Within DFT (PBEsol), a two-dimensional structure of HfVS₂Se₂ is found to have a vacuum work function of 5.49 eV.
the Nb₆Ru₇ (10-11) surface in R-3m (8.7 Å slab) was studied in DFT (PBEsol), where its specific surface energy equals 2.76 J/m².
Within DFT-LDA, Mo₃SnS₇Te in P3m1 (remark: doubtful: it includes the strain energy of another functional's geometry) is found to have an E_form of -0.68 eV atom⁻¹.
GaAlBAs₃ in Pm was studied in PET-OMat-S (machine-learned potential), where its E_form equals -0.14 eV atom⁻¹.
Within mTASK, the TiPtCuAl (110) surface in F-43m (10.8 Å slab) is found to have an electronic density of states near the Fermi level (within about 0.2 eV) of 0.371 states/eV per atom.
the LaYPS (11-20) surface in R3m (4.0 Å slab) was studied in DFT (PBEsol) (remark: doubtful), where its electronic density of states near the Fermi level (within about 0.2 eV) equals 0.644 states/eV per atom.
Be_Ge in chalcopyrite magnesium germanium phosphide (substituted fraction x = 1/8) was studied in DFT (r2SCAN) (remark: doubtful: two programs disagree under PBEsol), where its unit-cell edge length c equals 10.57 Å.
Ta₈CoNi₃Al₁₂ in R-3m was studied in MACE-MPA-0 (machine-learned potential), where its elastic Debye temperature θD equals 461.2 K.